{"compound": "Sn4SeTe3", "space_group": "P4/mmm", "system": "-1.5% biaxial strain in the (001) plane", "method": "PET-OMat-S (machine-learned potential)", "lowest optical phonon frequency at Γ (imaginary shown as negative) [1/cm]": -53.59}
{"compound": "Al2AsSb", "space_group": "R3m", "system": "+1.6% biaxial strain in the (10-10) plane", "method": "PBEsol", "lowest optical phonon frequency at Γ (imaginary shown as negative) [1/cm]": 57.99}
{"compound": "Ti2CN", "space_group": "No. 123", "system": "at 4 GPa", "method": "PBEsol", "lowest optical phonon frequency at Γ (imaginary shown as negative) [1/cm]": 301.9}
{"compound": "L12 MnNi3", "method": "SevenNet-0 (machine-learned potential)", "lowest optical phonon frequency at Γ (imaginary shown as negative) [1/cm]": 191.3}
{"compound": "VFeSb", "space_group": "F-43m", "method": "WC", "lowest optical phonon frequency at Γ (imaginary shown as negative) [1/cm]": 219.7}
{"compound": "SiGe", "space_group": "No. 156", "system": "+1.6% biaxial (0001) strain at constant perpendicular cell length", "method": "PBEsol", "lowest optical phonon frequency at Γ (imaginary shown as negative) [1/cm]": 54.06}
{"compound": "HfSiTe (hafnium silicon telluride)", "system": "2D sheet", "method": "r²SCAN", "lowest optical phonon frequency at Γ (imaginary shown as negative) [1/cm]": 59.52}
{"compound": "half-Heusler LuNiSb", "space_group": "F-43m", "system": "+2.4% biaxial strain in the (111) plane", "method": "PBEsol", "lowest optical phonon frequency at Γ (imaginary shown as negative) [1/cm]": 151.1}
{"compound": "SnSiO4", "space_group": "No. 187", "method": "MACE-MPA-0 (machine-learned potential)", "lowest optical phonon frequency at Γ (imaginary shown as negative) [1/cm]": -133.2}
{"compound": "Y4AlN5", "space_group": "I4/mmm", "method": "SevenNet-0 (machine-learned potential)", "lowest optical phonon frequency at Γ (imaginary shown as negative) [1/cm]": -341.9}
{"compound": "CdHgSe2", "space_group": "No. 156", "method": "PET-OMat-S (machine-learned potential)", "lowest optical phonon frequency at Γ (imaginary shown as negative) [1/cm]": 28.84}
{"compound": "Ta2Nb3C2N3", "space_group": "No. 38", "method": "SevenNet-0 (machine-learned potential)", "lowest optical phonon frequency at Γ (imaginary shown as negative) [1/cm]": 43.10}